RPBE//r2SCAN+rVV10 predicts that the ligand transfer O* + COCl2 → O-COCl* + Cl*, which hands Cl to a top Al atom (originally bonded to 3 O) on uncovered amorphous Al2O3 surface (periodic surface cell, 1.11 nm² in area) (remark: not checked against measurements; one patch of a glass that a learned potential made; the ligand ends on another atom) has a ΔE_rxn (separated reactants → product) of -1.53 eV.